According to r²SCAN, triclinic Zn3CdHg2S6 (P1, no. 1) has a Debye temperature from elastic constants of 244.9 K. According to HSE06, orthorhombic PdSiSe (Pca2_1, no. 29) (in the PdSiS lattice) has a computed lowest direct band-gap energy E_dir of 1.282 eV.